Calculations on the reaction Si3H8(g) → SiH(SiH3)2* + H* (dissociative adsorption; SiH(SiH3)2 goes to the Ge atom and H to the Si atom) at neighbouring atoms of two dimers in one row (bare Si and bare Ge) on clean silicon (001) surface with a 2×1 reconstruction (2.36 nm² surface cell) with r²SCAN+rVV10 yield a d(Si–Ge) at the TS (bond formed) of 2.95 Å, a d(H–Si) at the TS (bond formed) of 1.71 Å, a d(Si–H) at the TS (bond cleaved) of 1.74 Å and a lower bound on the imaginary frequency of the transition state of 100 cm-1.